Formula & Space group & Case & Method & Remark & Result \\
\hline
Y12Ni6Sn & Im-3 & - & DFT-PBEsol & - & electronic DOS in a window of about ±0.4 eV centered on the Fermi energy 0.840 states/eV per atom \\
BaCo$_{2}$S$_{3}$ & Cmcm, no. 63 & $\mathrm{I_{S}}$ (4-fold site), 1 in every 12 substituted & DFT-HSE06 & doubtful: the cells may be in different spin or electronic states, so their differences needn't come from the stated change & electronic DOS in a window of about ±0.4 eV centered on the Fermi energy 0.026 states/eV per atom; DOS spin polarization near E$_{F}$ 19.47 %; total spin moment m$_{s}$ of the cell 17 Bohr magnetons; maximum site-projected spin moment 2.354 Bohr magnetons \\
TaNbN2 & P-3m1 & neutral Nb vacancy, 36-atom cell & DFT (LDA) & - & electronic DOS in a window of about ±0.4 eV centered on the Fermi energy 0.338 states/eV per atom \\
NiAgAl$_{2}$ & P4/mmm, no. 123 & - & DFT-PBEsol & - & electronic DOS in a window of about ±0.4 eV centered on the Fermi energy 0.272 states/eV per atom \\
Ca$_{2}$Zn$_{3}$Ga$_{4}$Al & P-4m2, no. 115 & $\mathrm{Zn_{Ga}}$[0] (site 2 of 3), supercell of 40 atoms & r²SCAN+SOC & - & electronic DOS in a window of about ±0.4 eV centered on the Fermi energy 0.269 states/eV per atom \\
Ca$_{2}$CuO$_{3}$ & Immm, no. 71 & $\mathrm{Bi_{Ca}}$, 1 in every 10 substituted & HSEsol & - & electronic DOS in a window of about ±0.4 eV centered on the Fermi energy 0.131 states/eV per atom \\
Au$_{2}$Ag$_{7}$ & P-31m, no. 162 & - & BEEF-vdW & doubtful & electronic DOS in a window of about ±0.4 eV centered on the Fermi energy 0.289 states/eV per atom \\
Fe3Co8Ga5 & R-3m & neutral Ga-on-Fe antisite (site 1 of 2), 48-atom cell & DFT-PBEsol & - & electronic DOS in a window of about ±0.4 eV centered on the Fermi energy 0.530 states/eV per atom; DOS spin polarization near E$_{F}$ 2.59 %; total spin moment m$_{s}$ of the cell 40.8 Bohr magnetons; maximum site-projected spin moment 2.760 Bohr magnetons \\
Ta2IrCo2 & P4/mbm & - & rSCAN & - & electronic DOS in a window of about ±0.4 eV centered on the Fermi energy 0.825 states/eV per atom \\
Co$_{4}$GaSe$_{8}$ & I-4m2, no. 119 & $\mathrm{Te_{Se}}$ (4-fold site), 1 in every 16 substituted & optPBE-vdW & - & electronic DOS in a window of about ±0.4 eV centered on the Fermi energy 0.575 states/eV per atom \\
Sc$_{3}$Rh & Pnma, no. 62 & - & WC & - & electronic DOS in a window of about ±0.4 eV centered on the Fermi energy 1.061 states/eV per atom \\
CaZnGe & P63/mmc & - & DFT-r2SCAN & - & electronic DOS in a window of about ±0.4 eV centered on the Fermi energy 0.232 states/eV per atom \\
MgY6Ru5 & C2/m & Pd substituting for Ru (site 3 of 3), 1 in 10 & DFT-HSE06 & - & electronic DOS in a window of about ±0.4 eV centered on the Fermi energy 0.421 states/eV per atom \\
La$_{6}$Ge$_{2}$Te$_{3}$S & P-1, no. 2 & $\mathrm{V_{La}}$[0] (next to 1 Ge, 2 S and 3 Te), supercell of 36 atoms & DFT-PBEsol & - & electronic DOS in a window of about ±0.4 eV centered on the Fermi energy 0.347 states/eV per atom \\
Nb4InGaB2 & P-6m2 & neutral Ga-on-In antisite, 32-atom cell & DFT-r2SCAN & - & electronic DOS in a window of about ±0.4 eV centered on the Fermi energy 0.308 states/eV per atom \\
WCr$_{2}$BiO$_{8}$ & Cmmm, no. 65 & $\mathrm{W_{Cr}}$[0], supercell of 24 atoms & OFR2 & - & electronic DOS in a window of about ±0.4 eV centered on the Fermi energy 0.202 states/eV per atom; DOS spin polarization near E$_{F}$ -34.46 %; total spin moment m$_{s}$ of the cell 8.008 Bohr magnetons; maximum site-projected spin moment 2.710 Bohr magnetons \\
Ru7Ir5 & P3m1 & Pd substituting for Ru (site 3 of 7), 14.3% Pd & DFT-r2SCAN & - & electronic DOS in a window of about ±0.4 eV centered on the Fermi energy 0.928 states/eV per atom \\
TaSnS3Se & P3m1 & P substituting for S (site 2 of 3), 1 in 12 & r²SCAN+D3(BJ) & - & electronic DOS in a window of about ±0.4 eV centered on the Fermi energy 0.370 states/eV per atom \\
PtPdAgGa & P4mm, no. 99 & $\mathrm{Al_{Ga}}$, 1 in every 8 substituted & r²SCAN+SOC & - & electronic DOS in a window of about ±0.4 eV centered on the Fermi energy 0.253 states/eV per atom \\
GeSi$_{12}$C$_{3}$ & P1, no. 1 & $\mathrm{V_{Si}}$[0] (site 9 of 12), supercell of 32 atoms & DFT-r2SCAN & - & electronic DOS in a window of about ±0.4 eV centered on the Fermi energy 0.161 states/eV per atom \\
Pt3Cu17AuZn3 & C2 & - & r²SCAN-L & - & electronic DOS in a window of about ±0.4 eV centered on the Fermi energy 0.339 states/eV per atom \\
Zr$_{4}$NbC$_{4}$ & I4/m, no. 87 & $\mathrm{Ti_{Zr}}$, 1 in every 16 substituted & DFT-HSE06 & - & electronic DOS in a window of about ±0.4 eV centered on the Fermi energy 0.344 states/eV per atom \\
MgV$_{2}$O$_{4}$ & Imma, no. 74 & $\mathrm{N_{O}}$ (next to 2 Mg and 2 V), 1 in every 16 substituted & DFT-HSE06 & - & electronic DOS in a window of about ±0.4 eV centered on the Fermi energy 0.000 states/eV per atom; total spin moment m$_{s}$ of the cell 15 Bohr magnetons; maximum site-projected spin moment 1.691 Bohr magnetons \\
Mn2Al5Ga & Cmmm & - & DFT-r2SCAN & - & electronic DOS in a window of about ±0.4 eV centered on the Fermi energy 0.309 states/eV per atom; DOS spin polarization near E$_{F}$ 30.63 %; VRH shear modulus G 78.28 GPa; E$_{Hill}$ 189.2 GPa; maximum site-projected spin moment 2.375 Bohr magnetons; alloy formation enthalpy from the I4/mmm parent compounds MnAl$_{3}$ and MnGa$_{3}$ 0.117 meV per atom \\
Sr2Cu3Ga4Ge & P-4m2 & Si substituting for Ga (site 1 of 3), 25% Si & HISS & - & electronic DOS in a window of about ±0.4 eV centered on the Fermi energy 0.249 states/eV per atom \\
LaZnSi & I-4m2, no. 119 & $\mathrm{V_{Zn}}$[0], supercell of 30 atoms & r²SCAN+SOC & - & electronic DOS in a window of about ±0.4 eV centered on the Fermi energy 0.528 states/eV per atom \\
Sc$_{2}$IrO$_{6}$ & P4$_{2}$/mnm, no. 136 & $\mathrm{Sc_{Ir}}$[0], supercell of 36 atoms & DFT-r2SCAN & doubtful: the average over energy may be far from the value at the Fermi level itself, and can even change the other way & electronic DOS in a window of about ±0.4 eV centered on the Fermi energy 0.489 states/eV per atom \\
Ti4SnBiN2 & P-6m2 & neutral Bi vacancy, 32-atom cell & DFT-r2SCAN & - & electronic DOS in a window of about ±0.4 eV centered on the Fermi energy 0.610 states/eV per atom \\
Ta$_{2}$NbMoSe$_{8}$ & P-6m2, no. 187 & - & HLE17 & - & electronic DOS in a window of about ±0.4 eV centered on the Fermi energy 0.566 states/eV per atom \\
SnPtS$_{2}$Te$_{2}$ & P3m1, no. 156 & $\mathrm{Br_{S}}$ (site 1 of 2), 1 in every 8 substituted & vdW-DF3-opt1 & - & electronic DOS in a window of about ±0.4 eV centered on the Fermi energy 0.385 states/eV per atom \\
ZrMo$_{3}$S$_{7}$Te & P3m1, no. 156 & $\mathrm{V_{Mo}}$[0] (site 3 of 3), supercell of 36 atoms & TASK & - & electronic DOS in a window of about ±0.4 eV centered on the Fermi energy 0.230 states/eV per atom \\
TaW3Se6Te2 & P3m1 & - & DFT (LDA) & - & electronic DOS in a window of about ±0.4 eV centered on the Fermi energy 0.247 states/eV per atom \\